First-principles data

| Compound | System | Method | Remark | s-channel spin population in the atom's projector augmented-wave sphere [electrons] | l = 1 projected spin population in the atom's PAW augmentation sphere [electrons] | Local d spin magnetization in the PAW sphere [electrons] |
|---|---|---|---|---|---|---|
| non-crystalline InGaZnO4 | Ga atom (neighbours O at 1.83, 1.86, 1.86 and 1.88 Å; nearest metal Zn at 3.08 Å; 4.58 Å from the defect) at an O vacancy (charge +1; the missing O was bonded to 1 In and 3 Zn; nearest metals Zn at 1.9 Å, Zn at 2.1 Å, In at 2.1 Å, Zn at 2.5 Å and Ga at 3.3 Å) | HSE06 on r²SCAN geometries | a learned potential made the glass; it may ionize in a larger cell; this form is never the stable one in HSE06 | 0.007 | 0.005 | 0.001 |